1. MgSnSr (No. 62), (100) facet, 8.1 Å thin film: r²SCAN electron affinity χ 4.08 eV
2. CdZn2Se2Te (P3m1), (11-20) surface, 4.2 Å film: r²SCAN electron affinity χ 3.27 eV
3. K<sub>2</sub>Se<sub>4</sub>TlV (No. 121), (001) facet, 7.6 Å thin film: BEEF-vdW electron affinity χ 4.25 eV
4. CsHgNaTe<sub>2</sub> (No. 119), (100) facet, 9.5 Å thin film: HSE06 electron affinity χ 3.17 eV